DFT results

AcZn2PN4 (I-42m, tetragonal), C_N, 1/16 substitution
functional: MACE-MPA-0 (machine-learned potential)
substitution energy E_sub: 2.6 eV

Sr2RhGa (R3m), Sn substituting for Ga, 1 in 7
functional: r²SCAN+SOC
remark: doubtful: it includes the strain energy of another functional's geometry
substitution energy E_sub: 0.2 eV

Zr3Au3Cu2 (P-62m, hexagonal), Hf_Zr, 1/9 substitution
functional: rev-vdW-DF2
remark: doubtful: it includes the strain energy of another functional's geometry
substitution energy E_sub: 0.0 eV

Ca4MgAg5 (P4/mmm, tetragonal), Cd_Mg, 1/4 substitution
functional: DFT-r2SCAN
substitution energy E_sub: 0.1 eV

ZrPS (C2/m), Se substituting for S, 1 in 10
functional: DFT (LDA)
remark: doubtful: it includes the strain energy of another functional's geometry
substitution energy E_sub: 1.0 eV

Ag2ZnF5 (Cc, monoclinic), Cd_Zn, 1/4 substitution
functional: DFT-r2SCAN
substitution energy E_sub: 0.3 eV

hexagonal LiO, K_Li (site 2 of 2), 1/16 substitution
functional: MACE-MPA-0+D3(BJ) (machine-learned potential)
substitution energy E_sub: 3.6 eV

CoAl2 (P4/mmm, tetragonal), Cd_Al, 1/16 substitution
functional: TM
remark: doubtful: it includes the strain energy of another functional's geometry
substitution energy E_sub: 1.2 eV

CaMgP (I4/mmm, tetragonal), In_Mg, 1/10 substitution
functional: DFT (LDA)
remark: doubtful: the cell isn't fully relaxed
substitution energy E_sub: 0.4 eV

bcc W, Pd_W, 1/32 substitution
functional: r²SCAN+SOC
remark: doubtful
substitution energy E_sub: 1.5 eV

Nb3Te4 (P63/m), Mg substituting for Nb, 1 in 18
functional: DFT-HSE06
substitution energy E_sub: 0.4 eV

ZrTaSe4 (P-3m1, trigonal), Bi_Se (next to 3 Ta), 1/16 substitution
functional: r²SCAN+D3(BJ)
remark: doubtful
substitution energy E_sub: 2.0 eV

Ni4Cu3Al (Pmm2, orthorhombic), Hg_Al, 1/4 substitution
functional: r²SCAN+rVV10+SOC
remark: doubtful: it includes the strain energy of another functional's geometry
substitution energy E_sub: 2.1 eV

Ta4GaP (P4/mcc), Pb substituting for Ga, 1 in 4
functional: SOGGA
remark: doubtful: it includes the strain energy of another functional's geometry
substitution energy E_sub: 3.1 eV

thortveitite-type In2Ge2O7, Co_In, 1/6 substitution
functional: DFT-PBEsol
remark: doubtful: the run may have ended in a false, metastable or unconverged electronic or spin state
substitution energy E_sub: 3.0 eV

delta′-Ti2N, F_N, 1/10 substitution
functional: SCAN+rVV10
remark: doubtful: it includes the strain energy of another functional's geometry
substitution energy E_sub: 1.2 eV

MoAl5 (C2/c, monoclinic), Si_Mo, 1/6 substitution
functional: r²SCAN-L
remark: doubtful: it includes the strain energy of another functional's geometry
substitution energy E_sub: 3.6 eV

SrNi2Ge (P6_3/mmc, hexagonal), Ag_Ni, 1/16 substitution
functional: r²SCAN+rVV10
substitution energy E_sub: 0.7 eV

Mg3Y3Rh2Zn (P31m), Hf substituting for Y, 1 in 9
functional: DFT-PBEsol
substitution energy E_sub: 0.6 eV

ilmenite-type CaSnO3, Pt_Sn, 1/8 substitution
functional: vdW-DF3-opt1
remark: doubtful: it includes the strain energy of another functional's geometry
substitution energy E_sub: 3.6 eV

Rh4NiSi2 (R-3m, rhombohedral), Al_Si, 1/8 substitution
functional: DFT-r2SCAN
remark: doubtful: it includes the strain energy of another functional's geometry
substitution energy E_sub: 0.2 eV

CaTiGeO5 (C2/c, monoclinic), vanadium replacing Ti, 1/4 substitution
functional: DFT-r2SCAN
substitution energy E_sub: 2.1 eV

Pt2Ag (I4/mmm), Pd substituting for Pt, 1 in 18
functional: DFT-HSE06
substitution energy E_sub: -0.2 eV

NaO2Cl (C2/c, monoclinic), Br_Cl, 1/6 substitution
functional: DFT-r2SCAN
substitution energy E_sub: 0.2 eV

Nb4N5 (I4/m), O substituting for N (5-fold site), 1 in 20
functional: MS-B86bl
remark: doubtful: it includes the strain energy of another functional's geometry
substitution energy E_sub: -1.9 eV

chalcopyrite CuBSe2, S_Se, 1/16 substitution
functional: DFT-r2SCAN
substitution energy E_sub: -0.5 eV

Y2Ir3Ga (R-3m, rhombohedral), Zn_Ga, 1/4 substitution
functional: DFT-HSE06
substitution energy E_sub: 0.9 eV

Rb2AcOsO6 (Fm-3m), Sr substituting for Rb, 1 in 8
functional: SCAN+rVV10
remark: doubtful: it includes the strain energy of another functional's geometry
substitution energy E_sub: -2.4 eV

AuCu2SbS4 (I-42m, tetragonal), Cd_Au, 1/4 substitution
functional: DFT-r2SCAN
substitution energy E_sub: -1.2 eV

Ti4NbNi3Ge4 (Pm, monoclinic), Pd_Ni (3-fold site), 1/6 substitution
functional: r²SCAN+rVV10
substitution energy E_sub: -0.2 eV

In5As2Sb3 (Cm), Si substituting for Sb (site 2 of 3), 1 in 9
functional: DFT-r2SCAN
remark: doubtful
substitution energy E_sub: 1.2 eV

ZrTa2AlC2 (P6_3/mmc, hexagonal), Hf_Zr, 1/8 substitution
functional: DFT (LDA)
remark: doubtful: it includes the strain energy of another functional's geometry
substitution energy E_sub: -0.2 eV